Computed values

## ZnRhF6 (P-31c)
r2SCAN results
ab-plane effective electron mass: 23 m₀

## C18H18Br2N2 (P21/c)
r²SCAN+rVV10 results
electron eff. mass (19° off the (100) normal): 1.1 m₀
conduction-band effective mass along b: 6.2 m₀
m_e* (19° from [001]): 6.6 m₀